DFT results

Calculations on the (110) surface of CsRbCl2 (P4/mmm) (10.1 Å film) with PET-OMat-S (machine-learned potential) yield an E_surf of 0.09 J/m2.
Calculations on the (0001) facet of D019 Ti3In (9.5 Å thick layer) with DFT (PBEsol) yield an E_surf of 1.88 J/m2.
With DFT (PBEsol), we obtain for the (001) facet of Ni3Ga4 (C2/m, no. 12) (13.7 Å thick layer) an E_surf of 1.35 J/m2.
Calculations on the (11-20) facet of PtAg3Cu4 (R3m, no. 160) (6.8 Å thick layer) with DFT (r2SCAN) (remark: doubtful: it includes the strain energy of another functional's geometry) yield an E_surf of 1.33 J/m2.